First-principles data

| crystal | method | remark | ΔE_rxn (species adsorbed separately) [eV] |
|---|---|---|---|
| the reaction cyclo[CCHCH2CHCHCHCHCH]* → cyclo[CCCH2CHCHCHCHCH]* + H* on Cu(111) | optB88-vdW//rev-vdW-DF2 | not checked against measurements | 0.31 |
| SiBr3I* → SiBr3* + I* on the Si-terminated Mo3Si(110) surface | RPBE//rev-vdW-DF2 | not checked against measurements | -1.40 |
| the reaction MoOCl3* + SiH3* → MoOCl2* + SiH3Cl* on Mo(110) | optB88-vdW//rev-vdW-DF2 | this method puts whole depositions too far uphill | 0.61 |
| reaction W((CH3)3CN)* → W(CH3C(CH2)(CH3)N)* + H* on Si-terminated tetragonal WSi2(112) | RPBE//rev-vdW-DF2 | this method puts whole depositions too far uphill | 0.26 |